With r2SCAN on HSE06 geometries, we obtain for substitutional Ti on the Hf site in HfSiO4 in I41/amd (charge -1, spin 1/2, about D2d symmetry, nucleus: Si with 4 O at 1.61 to 1.63 Å, 3.6 Å from the atom with the most spin, mean of 4 alike) (remark: the isotropic part lacks core polarization) a ²⁹Si Fermi contact term of 0.64 MHz and an A_dip(²⁹Si) (A∥ = A_iso + 2A_dip) of 0.29 MHz.